Calculated properties

Co3Si2 (P-6m2), (11-20) surface, 5.6 Å film; r2SCAN+rVV10 (remark: doubtful); vacuum work function 5.08 eV
LaY₂S₃ (Immm, no. 71); revTPSS (remark: doubtful: it includes the strain energy of another functional's geometry); ΔHf -2.17 eV/atom
HfSiO4 (I41/amd), (110) surface, 4.7 Å film; revPBE; calculated energy band gap 4.17 eV [expt.: bulk HfSiO4 (amorphous): band gap 6.0 eV]
Ag12In2GaSn (I4/mmm); MACE-MPA-0 (machine-learned potential); ΔHf -0.03 eV/atom
Sc₄AlInN₆(010) surface (Cmmm, no. 65), 20.2 Å film; PBE; surface energy 0.95 J m⁻²
In3AlN3Sb (Pmm2); PBEsol; lattice parameter a 3.646 Å; length of lattice vector b 7.272 Å; unit cell dimension c 5.380 Å
Ti₂CN (R3̄m, no. 166), neutral nitrogen vacancy (VN), 28-atom cell; vdW-DF2; DOS near EF (about ±0.4 eV) 0.303 states/eV per atom
TiVS₂, (010)-cut slab, about 12 Å thick (on the ordered crystal's own axes), with Hf for the outermost Ti; rVV10; vacuum work function 3.92 eV